| compound | space group | method | result |
|---|---|---|---|
| ordered NaBr0.5I0.5 | R-3m, no. 166 | PBEsol+D3 | volume 28.4 Å³ per atom |
| Sn4GeS4Se6 | P3m1, no. 156 | HSE06+D3 | calculated band gap 0.65 eV |